formula & system & theory & remark & A_iso(²⁵Mg) [MHz] & anisotropic ²⁵Mg hyperfine coupling constant b (A∥ = a + 2b) [MHz] \\
\hline
rocksalt MgO & V_Mg–V_O pair, charge +1, spin 1/2, about C4v symmetry, nucleus: Mg with 6 O at 2.06 to 2.15 Å, 2.15 Å from the atom with the most spin, mean of 4 alike & hybrid DFT (HSE06) & the isotropic part lacks core polarization & 2.08 & -0.24 \\